DFT results

Calculations on rhombohedral TaV2MoO6 (R3) with WC (remark: doubtful: it includes the strain energy of another functional's geometry) yield a mixing enthalpy with respect to R3 V3MoO6 and R3 Ta3MoO6 of -48.03 meV per atom. With r2SCAN, we obtain for rhombohedral Ta2VMoO6 (R3) (remark: doubtful: the cell and its end members may not have kept one structure) a mixing enthalpy with respect to R3 V3MoO6 and R3 Ta3MoO6 of -96.38 meV per atom.